Calculations on C diffusion in the Ir bulk with r2SCAN+rVV10 (remark: the same calculation in r2SCAN missed its lab check) yield a relative energy of substitutional C, referenced to the most stable C state there of 0.72 eV and an E(C_i) − E(most stable C state there) of 0.00 eV.